Calculations on monoclinic Mn₃VO₆ [C2, monoclinic] with r2SCAN+U yield a ρ_calc of 4.59 g/cm3. Calculations on orthorhombic Hf₄Os₅P₃ [Amm2, orthorhombic] with r2SCAN yield an atomic volume of 16 Å³/atom. Calculations on tetragonal CuBeS₂ [I-42d, tetragonal] with r2SCAN+rVV10 yield an atomic volume of 16 Å³/atom. With r2SCAN+rVV10, we obtain for tetragonal Li₆Nd₃C [I4/mmm, tetragonal] an atomic volume of 24 Å³/atom. With PBE, we obtain for trigonal ZnF₂ [P-3m1, trigonal] a ΔHf of -2.2 eV/atom. In experiments on ZnF2 (P42/mnm), the formation enthalpy is -764.4 kJ/mol (298 K, fluorine bomb calorimetry). Calculations on monoclinic CsCr₅Se₈ [C2/m, monoclinic] with r2SCAN (remark: the magnetic order is undecided) yield a maximum local magnetic moment of 2.96 μB, a volume magnetization μ0M of 0.56 T and an energy by which FM order is favored over the best competing order of 1 meV per magnetic atom. With r2SCAN, we obtain for orthorhombic SrPdTl₂ [Cmcm, orthorhombic] a ΔHf of -0.5 eV/atom. Calculations on orthorhombic KTaN₂ [Pna2₁, orthorhombic] with r2SCAN+rVV10 yield a ρ_calc of 5.66 g/cm3, an energy relative to competing phases of -233 meV/atom and an energy of cohesion of 5.85 eV/atom. With r2SCAN+U, we obtain for orthorhombic Ba₄MnO₅ [Cmc2₁, orthorhombic] a ρ_calc of 5.74 g/cm3 and an energy relative to competing phases of 57 meV/atom. With r2SCAN, we obtain for orthorhombic Lu₂ScCoC₄ [Immm, orthorhombic] a shear modulus G of 118.5 GPa and a Young's modulus of 291 GPa. Calculations on hexagonal Y₃NiZn₃Si₂ [P-62m, hexagonal] with r2SCAN yield a net magnetization of 0.0 Bohr magnetons per atom. Calculations on L21 Pd₂HfAl with PBE yield a ρ_calc of 10.44 g/cm3, an energy relative to competing phases of -5 meV/atom, an energy of cohesion of 5.12 eV/atom and a Fermi-level density of states of 0.59 per eV per atom. With PBE, we obtain for hexagonal V₂ZnC [P6₃/mmc, hexagonal] a ΔHf of -0.4 eV/atom. With HSE06, we obtain for monoclinic SrCd₂TeO₆ [P2₁, monoclinic] a calculated min. direct gap of 3.02 eV. With r2SCAN, we obtain for rhombohedral Rb₂GeTeO₆ [R3, rhombohedral] an atomic volume of 15 Å³/atom. With PBE, we obtain for hexagonal VMo₂C₃ [P6₃/mmc, hexagonal] a shear modulus G of 215 GPa and a Young's modulus of 529 GPa.